{"compound": "Cr3CN", "space_group": "Cmcm", "system": "(110) facet, 7.9 Å film", "method": "HISS", "vacuum work function [eV]": 3.62}
{"compound": "Pd2ZnIn2", "space_group": "P4/mbm", "system": "(100) facet, 10.3 Å film", "method": "PET-OMAD-S (machine-learned potential)", "surface formation energy [J m-2]": 1.38}
{"compound": "V7Co", "space_group": "I4/mmm", "system": "(100) facet, 8.2 Å film", "method": "DFT (PBEsol)", "surface formation energy [J m-2]": 2.86}
{"compound": "SrAu2Al2", "space_group": "P4/nmm", "system": "neutral aluminum-on-gold antisite defect (5-fold site), 40-atom cell", "method": "OFR2", "density of electronic states g(E) within roughly 0.4 eV on either side of the Fermi level [states/eV per atom]": 0.445}